Task: estimate the r²SCAN result for cubic perovskite NdAlO$_{3}$ (Pm$\bar{3}$m).
Answer: formation enthalpy -3.58 eV per atom
As measured, NdAlO3 (perovskite, R-3c) has a formation enthalpy of -1794.1 kJ/mol (298 K).